Q: What does r2SCAN meta-GGA give for a-Si0.85Ti0.1Sc0.05Ox (remark: a learned potential made the glass)?
A: The formation energy per atom is -2.970 eV per atom.

Q: What does r2SCAN meta-GGA give for amorphous silicon aluminum oxynitride (Si0.61Al0.39O1.247N0.372) (remark: a learned potential made the glass)?
A: The formation energy per atom is -2.484 eV per atom.

Q: What does r2SCAN meta-GGA give for a-Si0.53Mg0.47Ox (remark: a learned potential made the glass)?
A: The formation energy per atom is -2.921 eV per atom.

Task: estimate the r2SCAN meta-GGA result for a-Y0.39Si0.37Sr0.24Ox (remark: a learned potential made the glass).
Answer: formation energy per atom -3.393 eV per atom

Q: What does r2SCAN+D3 give for a-S0.37Se0.37Ge0.26 (remark: a learned potential made the glass)?
A: The formation energy per atom is -0.173 eV per atom.

Task: estimate the r2SCAN meta-GGA result for a-Si0.5Al0.32Mg0.18Ox (remark: a learned potential made the glass).
Answer: formation energy per atom -2.973 eV per atom

Task: estimate the r2SCAN meta-GGA result for amorphous Mg48Si36Sr16 oxynitride with 20% N (remark: a learned potential made the glass).
Answer: formation energy per atom -2.584 eV per atom

Q: What does r2SCAN meta-GGA give for a-Si0.81Sr0.19Ox (remark: a learned potential made the glass)?
A: The formation energy per atom is -2.988 eV per atom.